{"formula": "bimolecular oxidative-addition reaction between IrCl3(g) and N2H4(g) producing Ir(NH2)2Cl3(g)", "xc": "PBE0-D3(BJ)//ωB97X-D3(BJ)", "remark": "the same calculation in ωB97M-V missed its lab check on transition metals' reaction enthalpies; strong spin-orbit coupling is left out", "Δ_rH(298 K) [kJ mol⁻¹]": -279.8}
{"formula": "protonolysis reaction Si(OCH3)4(g) + N2H4(g) → Si(NHNH2)(OCH3)3(g) + CH3OH(g)", "xc": "r2SCAN-D4//ωB97X-D3(BJ)", "Δ_rH(298 K) [kJ mol⁻¹]": 50.1}
{"formula": "protonolysis reaction Si(OCH3)3(OH)(g) + H2O(g) → Si(OCH3)2(OH)2(g) + CH3OH(g)", "xc": "r2SCAN-D4//ωB97X-D3(BJ)", "Δ_rH(298 K) [kJ mol⁻¹]": 2.5}
{"formula": "metathesis reaction SnHCl3 + SiH4 → SnH2Cl2 + SiH3Cl in the gas phase", "xc": "PBE0-D3(BJ)//ωB97X-D3(BJ)", "remark": "not checked against measurements", "Δ_rH(298 K) [kJ mol⁻¹]": -8.4}
{"formula": "bimolecular oxidative-addition reaction between Pt(CH2CHCH2)2(g) and H2O(g) producing PtH(CH2CHCH2)2(OH)(g)", "xc": "PBE0-D3(BJ)//ωB97X-D3(BJ)", "remark": "the same calculation in ωB97M-V missed its lab check on transition metals' reaction enthalpies; the path may end in a higher isomer of the product", "Δ_rH(298 K) [kJ mol⁻¹]": 121.3}
{"formula": "protonolysis reaction SiH2ClF(g) + HF(g) → SiH2F2(g) + HCl(g)", "xc": "r2SCAN-D4//ωB97X-D3(BJ)", "Δ_rH(298 K) [kJ mol⁻¹]": -50.9}
{"formula": "gas-phase reaction MoOF4 + Si(OCH3)(OSiH3)3 → Mo(OSi(OSiH3)3)(CH3O)F4", "case": "second reactant: a molecular model of a methoxy group; surface modeled: silica", "xc": "ωB97M-V//ωB97X-D3(BJ) (ωB97X-V for some structures)", "remark": "not checked against measurements", "Δ_rH(298 K) [kJ mol⁻¹]": -17.3, "reaction Gibbs free energy (T = 100 °C, p = 1 bar) [kJ mol⁻¹]": 52.9, "reaction Gibbs free energy (T = 200 °C, p = 1 bar) [kJ mol⁻¹]": 72.2, "reaction Gibbs free energy (T = 300 °C, p = 1 bar) [kJ mol⁻¹]": 91.2, "reaction Gibbs free energy (T = 400 °C, p = 1 bar) [kJ mol⁻¹]": 110.2}
{"formula": "metathesis reaction ScH2Br + BH3 → ScH3 + BH2Br in the gas phase", "xc": "PW6B95-D3(BJ)//ωB97X-D3(BJ)", "remark": "not checked against measurements", "Δ_rH(298 K) [kJ mol⁻¹]": 142.8}
{"formula": "gas-phase protolysis Rh(C2H4)2Cp + CH3C(O)OH → Rh(CH3C(O)O)(C2H4)2 + CpH", "xc": "PBE0-D3(BJ)//ωB97X-D3(BJ)", "remark": "the same calculation in ωB97M-V missed its lab check on transition metals' reaction enthalpies", "Δ_rH(298 K) [kJ mol⁻¹]": 82.0}
{"formula": "abstraction SiH(CH3)3(g) + F(g) → Si(CH3)3(g) + HF(g)", "xc": "r2SCAN-D4//ωB97X-D3(BJ)", "Δ_rH(298 K) [kJ mol⁻¹]": -178.2}
{"formula": "metathesis reaction TiHF3 + BH3 → TiH2F2 + BH2F in the gas phase", "xc": "ωB97M-V//ωB97X-D3(BJ)", "remark": "not checked against measurements", "Δ_rH(298 K) [kJ mol⁻¹]": 63.0, "reaction Gibbs free energy (T = 100 °C, p = 1 bar) [kJ mol⁻¹]": 56.5, "reaction Gibbs free energy (T = 200 °C, p = 1 bar) [kJ mol⁻¹]": 54.9, "reaction Gibbs free energy (T = 300 °C, p = 1 bar) [kJ mol⁻¹]": 53.2, "reaction Gibbs free energy (T = 400 °C, p = 1 bar) [kJ mol⁻¹]": 51.6}
{"formula": "protonolysis reaction InHCl2(g) + H2(g) → InH2Cl(g) + HCl(g)", "xc": "CCSD(T)//ωB97X-D3(BJ)", "Δ_rH(298 K) [kJ mol⁻¹]": 97.5}
{"formula": "the gas-phase ligand exchange Pt(CH3)3Cp + AlCl3 → Pt(CH3)3Cl + AlCpCl2", "xc": "r2SCAN-D4//ωB97X-D3(BJ)", "remark": "not checked against measurements", "Δ_rH(298 K) [kJ mol⁻¹]": 83.8}
{"formula": "gas-phase ligand exchange Hf(N(CH3)2)3Cp + Si2H6 → HfH(N(CH3)2)2Cp + CH3N(CH3)SiH2SiH3", "xc": "r2SCAN-D4//ωB97X-D3(BJ)", "remark": "not checked against measurements", "Δ_rH(298 K) [kJ mol⁻¹]": 50.2}
{"formula": "protonolysis reaction TaBr4F(g) + HF(g) → TaBr3F2(g) + HBr(g)", "xc": "ωB97M-V//ωB97X-D3(BJ)", "remark": "this method missed its lab check on transition metals' reaction enthalpies", "Δ_rH(298 K) [kJ mol⁻¹]": -47.4, "reaction Gibbs free energy (T = 100 °C, p = 1 bar) [kJ mol⁻¹]": -48.1, "reaction Gibbs free energy (T = 200 °C, p = 1 bar) [kJ mol⁻¹]": -48.6, "reaction Gibbs free energy (T = 300 °C, p = 1 bar) [kJ mol⁻¹]": -49.1, "reaction Gibbs free energy (T = 400 °C, p = 1 bar) [kJ mol⁻¹]": -49.6}
{"formula": "the gas-phase oxidative addition MoCl4 + GeH4 → MoH(GeH3)Cl4", "xc": "PW6B95-D3(BJ)//ωB97X-D3(BJ)", "remark": "the same calculation in ωB97M-V missed its lab check on transition metals' reaction enthalpies", "Δ_rH(298 K) [kJ mol⁻¹]": 112.4}